Computed values

| compound | method | shortest interatomic distance across the interface [angstrom] |
|---|---|---|
| P-62m TaN(10-10)/P-3m1 Ni2In3(10-10) interface | r2SCAN+rVV10 | 2.25 |